Computed values

Crystal	System	Theory	Remark	Result
(Ga, Sb) co-doped anatase TiO$_2$ (1 Ga_Ti + 1 Sb_Ti in 16 f.u.)	lowest-energy configuration found, zero stress, space group Pm, axes of the ideal anatase cell with a ≤ b	r2SCAN+rVV10	not checked against measurements; includes local shifts around the defects	mean polar displacement Δ_Ti along a 0.000 Å; b component of the average Ti polar displacement 0.005 Å; avg. Ti polar shift ∥ c 0.008 Å; ionic polarization P$_{ion}$ (nominal charges) 0.9 μC/cm2
anatase TiO2 with 1 Nd for Ti and 1 Ta for Ti in 16 formula units	lowest arrangement found, stress-free, space group P1, the ideal anatase cell's axes a ≤ b	r2SCAN+rVV10	not checked against measurements; functionals disagree on whether it's polar; includes local shifts around the defects	mean polar displacement Δ_Ti along a 0.018 Å; b component of the average Ti polar displacement 0.008 Å; avg. Ti polar shift ∥ c 0.030 Å